HSE06 + SOC gives an Al0.375Ga0.625N/In0.125Ga0.875N heterostructure on Al0.375Ga0.625N(0001) an Ec(In0.125Ga0.875N) - Ec(Al0.375Ga0.625N) of -0.811 eV, a theoretical band gap of Al0.375Ga0.625N of 4.03 eV and a theoretical band gap of In0.125Ga0.875N of 2.73 eV.

HSE06 + SOC gives In0.5625Al0.0625Ga0.375As/In0.5Al0.5As0.0625P0.9375 on InP(001) an Ec(In0.5Al0.5As0.0625P0.9375) - Ec(In0.5625Al0.0625Ga0.375As) of 0.612 eV, an Ev(In0.5625Al0.0625Ga0.375As) - Ev(In0.5Al0.5As0.0625P0.9375) of 0.493 eV, a theoretical band gap of In0.5625Al0.0625Ga0.375As of 0.691 eV and a theoretical band gap of In0.5Al0.5As0.0625P0.9375 of 1.80 eV.

HSE06 + SOC predicts that a germanium/Si0.75Ge0.25 heterostructure on Ge(110) has an Ec(Si0.75Ge0.25) - Ec(Ge) of -0.305 eV, an Ev(Ge) - Ev(Si0.75Ge0.25) of 0.432 eV, a theoretical band gap of Ge of 0.716 eV and a theoretical band gap of Si0.75Ge0.25 of 0.843 eV.

HSE06 + SOC predicts that a Si0.8125Ge0.1875/Si0.9375Sn0.0625 heterostructure on Si(001) has an Ec(Si0.9375Sn0.0625) - Ec(Si0.8125Ge0.1875) of -0.0757 eV, an Ev(Si0.8125Ge0.1875) - Ev(Si0.9375Sn0.0625) of -0.0591 eV, a theoretical band gap of Si0.8125Ge0.1875 of 0.980 eV and a theoretical band gap of Si0.9375Sn0.0625 of 0.846 eV.

HSE06 + SOC gives In0.8125Ga0.1875As/In0.5Al0.5As on InAs(001) an Ec(In0.5Al0.5As) - Ec(In0.8125Ga0.1875As) of 0.597 eV, an Ev(In0.8125Ga0.1875As) - Ev(In0.5Al0.5As) of 0.168 eV, a theoretical band gap of In0.8125Ga0.1875As of 0.262 eV and a theoretical band gap of In0.5Al0.5As of 1.03 eV.

a dielectric-dependent hybrid + SOC gives a sodium antimonate/BiGaO3 heterostructure on LSAT(001) (remark: this method failed a lab check: barrier for electrons) an Ec(BiGaO3) - Ec(NaSbO3) of 1.49 eV.

a dielectric-dependent hybrid + SOC predicts that an YLuO3/potassium tantalate heterostructure on YLuO3(001) (remark: this method failed a lab check: barrier for electrons) has an Ec(KTaO3) - Ec(YLuO3) of -3.00 eV.

HSE06 + SOC gives an Al0.3125Ga0.6875N/Al0.125Ga0.875N heterostructure on GaN(0001) an Ec(Al0.125Ga0.875N) - Ec(Al0.3125Ga0.6875N) of -0.217 eV, a theoretical band gap of Al0.3125Ga0.6875N of 3.80 eV and a theoretical band gap of Al0.125Ga0.875N of 3.47 eV.

HSE06 + SOC predicts that an Al0.125Ga0.875As/Al0.375Ga0.625As heterostructure on GaAs(001) has an Ec(Al0.375Ga0.625As) - Ec(Al0.125Ga0.875As) of 0.230 eV, an Ev(Al0.125Ga0.875As) - Ev(Al0.375Ga0.625As) of 0.143 eV, a theoretical band gap of Al0.125Ga0.875As of 1.44 eV and a theoretical band gap of Al0.375Ga0.625As of 1.81 eV.

HSE06 + SOC gives a Si0.1875Ge0.8125/Si0.3125Ge0.6875 heterostructure on Si0.5Ge0.5(001) an Ec(Si0.3125Ge0.6875) - Ec(Si0.1875Ge0.8125) of -0.0512 eV, an Ev(Si0.1875Ge0.8125) - Ev(Si0.3125Ge0.6875) of 0.130 eV, a theoretical band gap of Si0.1875Ge0.8125 of 0.812 eV and a theoretical band gap of Si0.3125Ge0.6875 of 0.892 eV.

HSE06 + SOC gives a ZnS0.25Te0.75/magnesium sulfide heterostructure on ZnSe0.55Te0.45(001) an Ec(MgS) - Ec(ZnS0.25Te0.75) of 0.277 eV, an Ev(ZnS0.25Te0.75) - Ev(MgS) of 2.23 eV, a theoretical band gap of ZnS0.25Te0.75 of 1.82 eV and a theoretical band gap of MgS of 4.32 eV.

a dielectric-dependent hybrid + SOC gives a lead metastannate/K0.5Na0.5SbO3 heterostructure on KTaO3(001) (remark: this method failed a lab check: barrier for electrons) an Ec(K0.5Na0.5SbO3) - Ec(PbSnO3) of -2.16 eV.

HSE06 + SOC predicts that an InAs0.9375Sb0.0625/In0.6875Ga0.3125As0.4375Sb0.5625 heterostructure on InAs(001) has an Ec(In0.6875Ga0.3125As0.4375Sb0.5625) - Ec(InAs0.9375Sb0.0625) of 0.315 eV, an Ev(InAs0.9375Sb0.0625) - Ev(In0.6875Ga0.3125As0.4375Sb0.5625) of -0.395 eV, a theoretical band gap of InAs0.9375Sb0.0625 of 0.212 eV and a theoretical band gap of In0.6875Ga0.3125As0.4375Sb0.5625 of 0.131 eV.

HSE06 + SOC predicts that an In0.4375Ga0.5625As/In0.3125Al0.6875As heterostructure on In0.25Al0.75As(001) has an Ec(In0.3125Al0.6875As) - Ec(In0.4375Ga0.5625As) of 0.767 eV, an Ev(In0.4375Ga0.5625As) - Ev(In0.3125Al0.6875As) of 0.388 eV, a theoretical band gap of In0.4375Ga0.5625As of 0.743 eV and a theoretical band gap of In0.3125Al0.6875As of 1.90 eV.

HSE06 + SOC gives an AlAs0.75P0.25/magnesium sulfide heterostructure on GaAs(110) (remark: this method failed a lab check: barrier for electrons) an Ec(MgS) - Ec(AlAs0.75P0.25) of 0.297 eV.

HSE06 + SOC predicts that a gallium nitride/In0.125Ga0.875N heterostructure on GaN(0001) has an Ec(In0.125Ga0.875N) - Ec(GaN) of -0.339 eV, a theoretical band gap of GaN of 3.22 eV and a theoretical band gap of In0.125Ga0.875N of 2.75 eV.

HSE06 + SOC gives a silicon/Ge0.90625Sn0.09375 heterostructure on Si0.6875Ge0.3125(001) an Ec(Ge0.90625Sn0.09375) - Ec(Si) of 0.515 eV, an Ev(Si) - Ev(Ge0.90625Sn0.09375) of -1.11 eV, a theoretical band gap of Si of 0.918 eV and a theoretical band gap of Ge0.90625Sn0.09375 of 0.328 eV.

HSE06 + SOC predicts that In0.375Ga0.625As0.125Sb0.875/In0.5Al0.1875Ga0.3125As0.5Sb0.5 on GaSb(001) has an Ec(In0.5Al0.1875Ga0.3125As0.5Sb0.5) - Ec(In0.375Ga0.625As0.125Sb0.875) of -0.102 eV, an Ev(In0.375Ga0.625As0.125Sb0.875) - Ev(In0.5Al0.1875Ga0.3125As0.5Sb0.5) of 0.346 eV, a theoretical band gap of In0.375Ga0.625As0.125Sb0.875 of 0.300 eV and a theoretical band gap of In0.5Al0.1875Ga0.3125As0.5Sb0.5 of 0.544 eV.

HSE06 + SOC predicts that InAs0.9375Sb0.0625/In0.1875Al0.8125As0.6875Sb0.3125 on GaSb(001) has an Ec(In0.1875Al0.8125As0.6875Sb0.3125) - Ec(InAs0.9375Sb0.0625) of 1.09 eV, an Ev(InAs0.9375Sb0.0625) - Ev(In0.1875Al0.8125As0.6875Sb0.3125) of 0.0137 eV, a theoretical band gap of InAs0.9375Sb0.0625 of 0.208 eV and a theoretical band gap of In0.1875Al0.8125As0.6875Sb0.3125 of 1.32 eV.

HSE06 + SOC gives a Ge0.90625Sn0.09375/Ge0.875Sn0.125 heterostructure on Ge(110) an Ec(Ge0.875Sn0.125) - Ec(Ge0.90625Sn0.09375) of -0.0405 eV, an Ev(Ge0.90625Sn0.09375) - Ev(Ge0.875Sn0.125) of -0.0582 eV, a theoretical band gap of Ge0.90625Sn0.09375 of 0.364 eV and a theoretical band gap of Ge0.875Sn0.125 of 0.266 eV.

a dielectric-dependent hybrid + SOC predicts that β-In0.25Ga1.75O3/β-Al1.5In0.5O3 on β-Al0.5Ga1.5O3(010) has an Ec(β-Al1.5In0.5O3) - Ec(β-In0.25Ga1.75O3) of 1.05 eV, a theoretical band gap of β-In0.25Ga1.75O3 of 4.89 eV and a theoretical band gap of β-Al1.5In0.5O3 of 6.15 eV.

HSE06 + SOC predicts that an In0.5625Al0.0625Ga0.375As/In0.1875Al0.8125As0.875Sb0.125 heterostructure on InP(001) has an Ec(In0.1875Al0.8125As0.875Sb0.125) - Ec(In0.5625Al0.0625Ga0.375As) of 0.798 eV, an Ev(In0.5625Al0.0625Ga0.375As) - Ev(In0.1875Al0.8125As0.875Sb0.125) of 0.188 eV, a theoretical band gap of In0.5625Al0.0625Ga0.375As of 0.691 eV and a theoretical band gap of In0.1875Al0.8125As0.875Sb0.125 of 1.68 eV.

a dielectric-dependent hybrid + SOC predicts that a PbTi0.25Ge0.75O3/sodium antimonate heterostructure on SrTiO3(001) (remark: this method failed a lab check: barrier for electrons) has an Ec(NaSbO3) - Ec(PbTi0.25Ge0.75O3) of -1.06 eV.

HSE06 + SOC predicts that a germanium/silicon heterostructure on Si0.03Ge0.97(110) has an Ec(Si) - Ec(Ge) of -0.443 eV, an Ev(Ge) - Ev(Si) of 0.587 eV, a theoretical band gap of Ge of 0.711 eV and a theoretical band gap of Si of 0.855 eV. Measurements on the interface of Ge with Si find a conduction band offset of 0.16 eV (in size, average, amorphous or crystalline overlayers on (111), photoemission). Measurements on the interface of Si with Ge find a valence band offset of 0.81 eV (Ge's edge is the higher, strained Ge on (001) Si).